First-principles data

bare Au(111) surface, ordered monolayer of the amine C4H11N (R-NH2 → RNH2*, R = butyl), Γ = 5.49 molecules nm⁻², 2/cell; r²SCAN+rVV10 on rev-vdW-DF2 geometries (remark: this kind of calculation missed its lab check; such changes were mostly too negative; without the herringbone reconstruction; not every molecule is bonded to the surface); work function difference (coated minus uncoated): -2.18 eV
unmodified RuO2 (110) surface, ordered monolayer of C6H6O (R-OH → RO* + H*, R = phenyl, H* on a surface anion), Γ = 3.4 molecules nm⁻², 2/cell; r²SCAN+rVV10 on rev-vdW-DF2 geometries (remark: this kind of calculation missed its lab check; r2SCAN+rVV10's magnetism here may be an artefact; such changes were mostly too negative; without spin, though the layer may be magnetic); work function difference (coated minus uncoated): -0.78 eV
Ge(111):H (1 H per topmost Ge), ordered monolayer of the alkene C8H8 (Ge-H* + R-CH=CH2 → Ge-CH2CH2R*, R = phenyl), Γ = 3.61 molecules nm⁻², 2/cell; rev-vdW-DF2 (remark: this kind of calculation missed its lab check; such changes were mostly too negative); WF shift vs. uncoated substrate (flat-band vacuum-level step): -0.49 eV
unmodified AlN (10-10) surface, ordered monolayer of the thiol C11H22S (R-SH → RS* + H*, R = undec-10-enyl, H* on a surface anion), Γ = 2.59 molecules nm⁻², 2/cell; rev-vdW-DF2 (remark: this kind of calculation missed its lab check; such changes were mostly too negative); WF shift vs. uncoated substrate (flat-band vacuum-level step): -0.57 eV
bare tetragonal SrTiO3(001), SrO-ended, ordered monolayer of the phosphonic acid C6H7O3P (R-PO(OH)2 → RPO3H* + H*, R = phenyl, H* on a surface anion), Γ = 4.95 molecules nm⁻², 3/cell; r²SCAN+rVV10 on rev-vdW-DF2 geometries (remark: this kind of calculation missed its lab check; such changes were mostly too negative); WF shift vs. uncoated substrate (flat-band vacuum-level step): 1.72 eV
4H-SiC(0001), with one OH on each top Si atom, ordered monolayer of the aminosilane C10H17NSi (O-H* + R-SiMe2(NMe2) → O-SiMe2R* + HNMe2, R = phenyl), Γ = 2.44 molecules nm⁻², 1/cell; r²SCAN+rVV10 on rev-vdW-DF2 geometries (remark: this kind of calculation missed its lab check; on the hexagonally stacked one of this polytype's two terraces; such changes were mostly too negative; the uncoated slab has two close forms, which differ in work function); WF shift vs. uncoated substrate (flat-band vacuum-level step): -0.17 eV
unmodified NiAl (110) surface, ordered monolayer of the thiol C6H6S (R-SH → RS* + ½ H2, R = phenyl), Γ = 3.46 molecules nm⁻², 2/cell; r²SCAN+rVV10 on rev-vdW-DF2 geometries (remark: this kind of calculation missed its lab check; such changes were mostly too negative); work function difference (coated minus uncoated): -1.28 eV
bare Cu(100) surface, ordered monolayer of the thiol C11H22S (R-SH → RS* + ½ H2, R = undec-10-enyl), Γ = 5.26 molecules nm⁻², 2/cell; BEEF-vdW on rev-vdW-DF2 geometries (remark: this kind of calculation missed its lab check; without the metal adatoms that real thiolates bind; such changes were mostly too negative); work function difference (coated minus uncoated): -1.26 eV
bare W(110), ordered monolayer of the carboxylic acid C12H24O3 (R-COOH → RCOO* + ½ H2, R = 11-hydroxyundecyl), 4.72 molecules per nm², 1 per cell; r²SCAN+rVV10 on rev-vdW-DF2 geometries (remark: this kind of calculation missed its lab check; such changes were mostly too negative; a carboxylate has bent over, and binds through its carbon too); work function difference (coated minus uncoated): -0.74 eV
bare Ir(111) surface, ordered monolayer of the thiol C11H25NS (R-SH → RS* + ½ H2, R = 11-aminoundecyl), Γ = 3.93 molecules nm⁻², 1/cell; optB88-vdW on rev-vdW-DF2 geometries (remark: this kind of calculation missed its lab check; such changes were mostly too negative; noisy by about 0.05 eV); work function difference (coated minus uncoated): -2.88 eV
unmodified TiN (100) surface, ordered monolayer of the amine C4H11N (R-NH2 → RNH2*, R = butyl), Γ = 3.2 molecules nm⁻², 2/cell; rev-vdW-DF2 (remark: this kind of calculation missed its lab check; such changes were mostly too negative; its size may be too small, as electrons can leak through the layer); work function difference (coated minus uncoated): -1.42 eV
bare Rh(111) surface, ordered monolayer of the alkyne C12H5F17 (R-C≡CH → RCC* + ½ H2, R = 1H,1H,2H,2H-perfluorodecyl), Γ = 2.3 molecules nm⁻², 1/cell; optB88-vdW on rev-vdW-DF2 geometries (remark: this kind of calculation missed its lab check; such changes were mostly too negative; noisy by about 0.05 eV); work function difference (coated minus uncoated): -0.02 eV
bare Mo(110) surface, ordered monolayer of the thiol C6HF5S (R-SH → RS* + ½ H2, R = pentafluorophenyl), Γ = 4.09 molecules nm⁻², 2/cell; optB88-vdW on rev-vdW-DF2 geometries (remark: this kind of calculation missed its lab check; such changes were mostly too negative; noisy by about 0.05 eV); work function difference (coated minus uncoated): 0.28 eV
bare Ta(110) surface, ordered monolayer of the amine C18H39N (R-NH2 → RNH2*, R = octadecyl), Γ = 5.21 molecules nm⁻², 2/cell; rev-vdW-DF2 (remark: this kind of calculation missed its lab check; such changes were mostly too negative); work function difference (coated minus uncoated): -3.04 eV
clean monoclinic WO3(001), ordered monolayer of the carboxylic acid C8H8O2 (R-COOH → RCOO* + H*, R = benzyl, H* on a surface anion), Γ = 3.69 molecules nm⁻², 2/cell; BEEF-vdW on rev-vdW-DF2 geometries (remark: this kind of calculation missed its lab check; such changes were mostly too negative; protons moved, so the layer isn't quite the equation's product); WF shift vs. uncoated substrate (flat-band vacuum-level step): -2.07 eV
bare monoclinic HfO2(-111), ordered monolayer of the carboxylic acid C7HF5O2 (R-COOH → RCOO* + H*, R = pentafluorophenyl, H* on a surface anion), 2.29 molecules per nm², 1 per cell; optB88-vdW on rev-vdW-DF2 geometries (remark: this kind of calculation missed its lab check; such changes were mostly too negative); WF shift vs. uncoated substrate (flat-band vacuum-level step): -0.57 eV
bare Nb(110) surface, ordered monolayer of the carboxylic acid C5H10O2 (R-COOH → RCOO* + ½ H2, R = butyl), Γ = 5.21 molecules nm⁻², 2/cell; r²SCAN+rVV10 on rev-vdW-DF2 geometries (remark: this kind of calculation missed its lab check; such changes were mostly too negative; a carboxylate has bent over, and binds through its carbon too); work function difference (coated minus uncoated): -1.28 eV
unmodified TiC (100) surface, ordered monolayer of the phosphonic acid C12H27O3P (R-PO(OH)2 → RPO3H* + ½ H2, R = dodecyl), Γ = 3.06 molecules nm⁻², 2/cell; BEEF-vdW on rev-vdW-DF2 geometries (remark: this kind of calculation missed its lab check; such changes were mostly too negative); work function difference (coated minus uncoated): -0.13 eV
bare Al(111) surface, ordered monolayer of the alkyne C14H26 (R-C≡CH → RCC* + ½ H2, R = dodecyl), Γ = 4.84 molecules nm⁻², 1/cell; optB88-vdW on rev-vdW-DF2 geometries (remark: this kind of calculation missed its lab check; such changes were mostly too negative; noisy by about 0.05 eV; a thicker slab binds a little more weakly); work function difference (coated minus uncoated): -1.38 eV
pristine (110) surface of rutile SnO2, ordered monolayer of the carboxylic acid C5H10O2 (R-COOH → RCOO* + H*, R = butyl, H* on a surface anion), Γ = 2.33 molecules nm⁻², 1/cell; BEEF-vdW on rev-vdW-DF2 geometries (remark: this kind of calculation missed its lab check; sensitive to the slab's thickness; such changes were mostly too negative); WF shift vs. uncoated substrate (flat-band vacuum-level step): -1.88 eV
bare Pt(111), ordered monolayer of the phosphonic acid C4H11O3P (R-PO(OH)2 → RPO3* + H2, R = butyl), 4.28 molecules per nm², 2 per cell; optB88-vdW on rev-vdW-DF2 geometries (remark: this kind of calculation missed its lab check; such changes were mostly too negative; noisy by about 0.05 eV); work function difference (coated minus uncoated): -1.53 eV
bare Ti(0001) surface, ordered monolayer of the thiol C6H6S (R-SH → RS* + ½ H2, R = phenyl), Γ = 3.37 molecules nm⁻², 1/cell; optB88-vdW on rev-vdW-DF2 geometries (remark: this kind of calculation missed its lab check; r2SCAN+rVV10's magnetism here may be an artefact; such changes were mostly too negative; noisy by about 0.05 eV; a ring has leant over, and binds through its carbons; without spin, though the layer may be magnetic); work function difference (coated minus uncoated): -0.97 eV
bare Re(0001), ordered monolayer of the thiol C10H5F17S (R-SH → RS* + ½ H2, R = 1H,1H,2H,2H-perfluorodecyl), 2.54 molecules per nm², 1 per cell; rev-vdW-DF2 (remark: this kind of calculation missed its lab check; such changes were mostly too negative); work function difference (coated minus uncoated): -0.75 eV
hydroxylated wurtzite ZnO(0001), with 5.6 bridging OH per nm², ordered monolayer of the aminosilane C10H17NSi (O-H* + R-SiMe2(NMe2) → O-SiMe2R* + HNMe2, R = phenyl), Γ = 2.77 molecules nm⁻², 2/cell; BEEF-vdW on rev-vdW-DF2 geometries (remark: this kind of calculation missed its lab check; the polar slab has an unscreened field; such changes were mostly too negative; includes a rearrangement of the surface); WF shift vs. uncoated substrate (flat-band vacuum-level step): 1.22 eV
bare RuAl(110), ordered monolayer of the thiol C8H18S (R-SH → RS* + ½ H2, R = octyl), 3.99 molecules per nm², 1 per cell; optB88-vdW on rev-vdW-DF2 geometries (remark: this kind of calculation missed its lab check; r2SCAN+rVV10's magnetism here may be an artefact; such changes were mostly too negative; noisy by about 0.05 eV); work function difference (coated minus uncoated): -1.20 eV
diamond(111), with one H on each top C atom, ordered monolayer of the alkene C6H12 (C-H* + R-CH=CH2 → C-CH2CH2R*, R = butyl), 3.65 molecules per nm², 1 per cell; BEEF-vdW on rev-vdW-DF2 geometries (remark: this kind of calculation missed its lab check; such changes were mostly too negative); WF shift vs. uncoated substrate (flat-band vacuum-level step): -0.29 eV
unmodified GaN (10-10) surface, ordered monolayer of the phosphonic acid C10H6F17O3P (R-PO(OH)2 → RPO3H* + H*, R = 1H,1H,2H,2H-perfluorodecyl, H* on a surface anion), Γ = 2.43 molecules nm⁻², 2/cell; optB88-vdW on rev-vdW-DF2 geometries (remark: this kind of calculation missed its lab check; such changes were mostly too negative; protons moved, so the layer isn't quite the equation's product); WF shift vs. uncoated substrate (flat-band vacuum-level step): 1.29 eV
pristine (1-102) face of the α polymorph of Al2O3, ordered monolayer of the carboxylic acid C9H18O2 (R-COOH → RCOO* + H*, R = octyl, H* on a surface anion), Γ = 4.11 molecules nm⁻², 1/cell; r²SCAN+rVV10 on rev-vdW-DF2 geometries (remark: this kind of calculation missed its lab check; such changes were mostly too negative); WF shift vs. uncoated substrate (flat-band vacuum-level step): -1.44 eV
unmodified ZrN (100) surface, ordered monolayer of the phosphonic acid C12H27O3P (R-PO(OH)2 → RPO3H* + ½ H2, R = dodecyl), Γ = 3.82 molecules nm⁻², 2/cell; optB88-vdW on rev-vdW-DF2 geometries (remark: this kind of calculation missed its lab check; such changes were mostly too negative; noisy by about 0.05 eV); work function difference (coated minus uncoated): 0.29 eV
bare Ag(111) surface, ordered monolayer of the carboxylic acid C7HF5O2 (R-COOH → RCOO* + ½ H2, R = pentafluorophenyl), Γ = 3.47 molecules nm⁻², 2/cell; rev-vdW-DF2 (remark: this kind of calculation missed its lab check; such changes were mostly too negative); work function difference (coated minus uncoated): 1.09 eV
bare Co(0001) surface, ordered monolayer of the phosphonic acid C7H9O3P (R-PO(OH)2 → RPO3H* + ½ H2, R = benzyl), Γ = 3.81 molecules nm⁻², 2/cell; rev-vdW-DF2 (remark: this kind of calculation missed its lab check; such changes were mostly too negative); work function difference (coated minus uncoated): -1.84 eV
bare Ni(111) surface, ordered monolayer of the alkyne C20H38 (R-C≡CH → RCC* + ½ H2, R = octadecyl), Γ = 3.85 molecules nm⁻², 1/cell; r²SCAN+rVV10 on rev-vdW-DF2 geometries (remark: this kind of calculation missed its lab check; such changes were mostly too negative); work function difference (coated minus uncoated): -1.25 eV